formula	system	method	remark	result
α-cristobalite SiO2(101) with a single-silanol density of 4.9 nm⁻²	reaction O-SnCl3* + H2O → O-SnCl2(OH)* + HCl (co-reactant's ligand exchange; following O-H* + SnCl4 → O-SnCl3* + HCl; the grafted Sn is bonded to one O of the surface), 1.63 nm² cell	transition-state theory on HSE06-D3(BJ)//r2SCAN+rVV10 with a ωB97M-V cluster correction	r2SCAN+rVV10 missed its lab check on barriers; the products lie above the transition state	lg(r/s⁻¹) per vacant site for reaction from the gas phase at 200 °C and 1 Torr 1.0; lg(r/s⁻¹) per vacant site for reaction from the gas phase at 300 °C and 1 Torr 1.1; lg(r/s⁻¹) per vacant site for reaction from the gas phase at 400 °C and 1 Torr 1.2; log10(k/s⁻¹) from the adsorbed state at 100 °C -0.8; log10(k/s⁻¹) from the adsorbed state at 200 °C 1.9; log10(k/s⁻¹) from the adsorbed state at 300 °C 3.7
silicon (100)-(2×1) with a single hydrogen on each dimer atom	etch step Cl2(g) → Cl (held as an anion, near the surface but with no covalent bond to it) + Cl (on its neighbour Si), with the surface's Si-Si parted (the first reaction of Cl2 near the Si-Si back bond of (*Si)2(*SiH)SiCl), 1.18 nm² cell	transition-state theory on HSE06-D3(BJ)//r2SCAN+rVV10	r2SCAN+rVV10 missed its lab check on barriers; a lower path may exist; a structure isn't fully relaxed; another bond may react more easily	lg(r/s⁻¹) per free surface site at 25 °C, starting from the gas at a pressure of 1 Torr -6.6; lg(r/s⁻¹) per free surface site at 250 °C, starting from the gas at a pressure of 1 Torr -2.6; lg(r/s⁻¹) per free surface site at 600 °C, starting from the gas at a pressure of 1 Torr -0.3; log10(k/s⁻¹) from the adsorbed state at 25 °C -1.4; log10(k/s⁻¹) from the adsorbed state at 250 °C 4.4; log10(k/s⁻¹) from the adsorbed state at 600 °C 7.5
otherwise H-covered Ge(110)	reaction BCl3(g) → BCl2* + Cl* (dissociative adsorption) at two bonded surface atoms (bare Ge and bare Ge), 1.36 nm² cell	transition-state theory on RPBE//r2SCAN+rVV10	r2SCAN+rVV10 missed its lab check on barriers; a barrierless path may exist	log rate (base 10, s⁻¹ per free site) with the gas at 1 Torr as the initial state, at 300 °C -0.9; log rate (base 10, s⁻¹ per free site) with the gas at 1 Torr as the initial state, at 400 °C -0.5; log rate (base 10, s⁻¹ per free site) with the gas at 1 Torr as the initial state, at 500 °C -0.2
Si0.5Ge0.5(100)(2×1) with two H per dimer (one on each atom)	etch step (*Ge)2(*SiH)Ge• + CH3Cl(g) → (*Ge)2(*SiH)GeCl + CH3(g) (the dangling bond taking Cl from CH3Cl), 1.22 nm² cell	transition-state theory on r2SCAN+rVV10	this method missed its lab check on barriers; one random arrangement of the alloy; semilocal DFT tends to lower or remove radicals' barriers	log10 of the rate of passage through the TS in s⁻¹ per free site from the gas-phase reactant at 1 Torr and 25 °C 0.2; log10 of the rate of passage through the TS in s⁻¹ per free site from the gas-phase reactant at 1 Torr and 250 °C 1.8; log10 of the rate of passage through the TS in s⁻¹ per free site from the gas-phase reactant at 1 Torr and 600 °C 2.9; log10(k/s⁻¹) for barrier crossing from the adsorbed state at 25 °C 6.0; log10(k/s⁻¹) for barrier crossing from the adsorbed state at 250 °C 8.9; log10(k/s⁻¹) for barrier crossing from the adsorbed state at 600 °C 10.6
bare 4H-SiC(11-20)	etch step SF6(g) → 4 F (each on 1 Si) + SF2 (on 1 C) (SF6 breaking its S-F bond), 1.07 nm² cell	transition-state theory on rev-vdW-DF2//r2SCAN+rVV10	not checked against measurements; a spin crossing wasn't calculated	lg(r/s⁻¹) per free surface site at 250 °C, starting from the gas at a pressure of 1 Torr 4.3; lg(r/s⁻¹) per free surface site at 600 °C, starting from the gas at a pressure of 1 Torr 4.0
β-Si3N4(0001) with 6.0 NH2 and 6.0 NH per nm²	etch step (*N)2(*NH)HfF + HF(g) → (*N)2HfF2···*NH2 (HF adding across the Hf-N back bond (to *NH); Hf in place of the reacting Si atom; the site also has a dative bond to *NH), 1.50 nm² cell	transition-state theory on rev-vdW-DF2//r2SCAN+rVV10	r2SCAN+rVV10 missed its lab check on barriers	log10 of the rate of passage through the TS in s⁻¹ per free site from the gas-phase reactant at 1 Torr and 250 °C 2.7; log10 of the rate of passage through the TS in s⁻¹ per free site from the gas-phase reactant at 1 Torr and 600 °C 2.9; log10(k/s⁻¹) for barrier crossing from the adsorbed state at 25 °C 0.2; log10(k/s⁻¹) for barrier crossing from the adsorbed state at 250 °C 5.9; log10(k/s⁻¹) for barrier crossing from the adsorbed state at 600 °C 8.9
hydrogen-passivated (2×1) reconstruction of the silicon (001) surface, outside the reaction site	reaction SiHCl3(g) → SiHCl2* + Cl* (dissociative adsorption; SiHCl2 goes to the P atom and Cl to the Si atom) at the two atoms of one dimer (bare Si and bare P), 2.36 nm² cell	transition-state theory on rev-vdW-DF2//r2SCAN+rVV10	r2SCAN+rVV10 missed its lab check on barriers	log rate (base 10, s⁻¹ per free site) with the gas at 1 Torr as the initial state, at 400 °C -1.2; log rate (base 10, s⁻¹ per free site) with the gas at 1 Torr as the initial state, at 600 °C -0.7; log rate (base 10, s⁻¹ per free site) with the gas at 1 Torr as the initial state, at 800 °C -0.4; log rate (base 10, s⁻¹ per free site) with the gas at 1 Torr as the initial state, at 1000 °C -0.1; log10(k/s⁻¹) from the adsorbed state at 400 °C 7.5; log10(k/s⁻¹) from the adsorbed state at 600 °C 8.4
hydrogen-passivated (2×1) reconstruction of the germanium (001) surface, outside the reaction site	reaction Si2H6(g) → SiH3* + SiH3* (dissociative adsorption; SiH3 goes to the Ge atom and SiH3 to the Sn atom) at neighbouring atoms of two dimers in one row (bare Ge and bare Sn), 2.56 nm² cell	transition-state theory on HSE06-D3(BJ)//r2SCAN+rVV10 with a ωB97M-V cluster correction	r2SCAN+rVV10 missed its lab check on barriers; a lower path may exist	log rate (base 10, s⁻¹ per free site) with the gas at 1 Torr as the initial state, at 300 °C -2.7; log rate (base 10, s⁻¹ per free site) with the gas at 1 Torr as the initial state, at 400 °C -2.2; log rate (base 10, s⁻¹ per free site) with the gas at 1 Torr as the initial state, at 500 °C -1.7; log10(k/s⁻¹) from the adsorbed state at 300 °C 3.1; log10(k/s⁻¹) from the adsorbed state at 400 °C 4.4; log10(k/s⁻¹) from the adsorbed state at 500 °C 5.3